First-principles data

In experiments on NbN (phase not stated), the work function is 3.92 eV. With PBE, we obtain for a (11-20)-oriented surface of WC-type NbN (P-6m2) (5.9 Å thick) a work function Φ of 4.01 eV.

Calculations on GeSc2Se4 (I-4m2) with LDA (remark: doubtful: it includes the strain energy of another functional's geometry) yield a ΔHf of -1.21 eV atom⁻¹.

Calculations on FeCo4Pd (Cm) with r2SCAN yield a DOS within ~0.4 eV of EF of 0.786 states/eV per atom, a degree of spin polarisation around EF of -68.00 % and a max. atomic spin moment ms of 2.870 Bohr magnetons.

Calculations on AlGa2F9 (P-3m1) with PBEsol yield a volume per atom of 12.9 Å³/atom.